First-principles data

A surface Ru atom (bonded to 9 Ru, and to O of the adsorbate; level with the adsorbate-free surface's top heavy atom) beside reacted HCOOH (split into CHO2 (on Ru) and H (on Ru)) on clean Ru(0001) (surface coverage 0.99 nm⁻²) was studied in PBEsol ΔSCF on r²SCAN+rVV10 geometries (remark: other products may be lower), where its Ru 3d5/2 binding energy (referenced to the Fermi level, calibrated to one measured line) equals 279.87 eV and its ΔBE(Ru 3d5/2) vs. the substrate peak equals -0.12 eV. A surface Ru atom (bonded to 6 Al and 4 Ru, and to F of the adsorbate; level with the adsorbate-free surface's top heavy atom; one of 2 alike) beside reacted SiF4 (split into F3Si (on Ru) and F (on Al and Ru)) on bare RuAl(110) (coverage 1.00 per nm²) was studied in PBEsol ΔSCF on r²SCAN+rVV10 geometries (remark: its lab check passed, but had no case like this; its calibration, in a metal, may not carry over; other products may be lower), where its Ru 3d5/2 binding energy (referenced to the Fermi level, calibrated to one measured line) equals 278.56 eV.